{"formula": "C6H10ClN3", "sg": "C2/c", "xc": "r2SCAN+rVV10", "electron DOS mass mde [m_e]": 11, "conduction-band effective DOS at room temperature [per cm³]": 9e+20, "energy difference between the first and second conduction bands [eV]": 0.00, "effective hole mass [m_e]": 7.4, "valence-band density-of-states effective mass [m_e]": 5.4, "NV (300 K) [per cm³]": 3.2e+20}